DFT results

- RuIr3 [I4/mmm], Co on the Ru site, 1 out of 8: GGA-PBEsol density of states within about 0.4 eV of the Fermi energy 0.896 states/eV per atom, spin polarisation near the Fermi level -1.93 %, max. atomic spin moment ms 1.330 μB
- In2S (diindium sulfide) [R-3m]: LDA density of states within about 0.4 eV of the Fermi energy 0.346 states/eV per atom
- Cr3HfTi2N6 [P3m1]: r²SCAN density of states within about 0.4 eV of the Fermi energy 0.277 states/eV per atom, spin polarisation near the Fermi level -7.12 %, max. atomic spin moment ms 2.540 μB
- RuCo5Al6 [C2/m]: HSE density of states within about 0.4 eV of the Fermi energy 0.134 states/eV per atom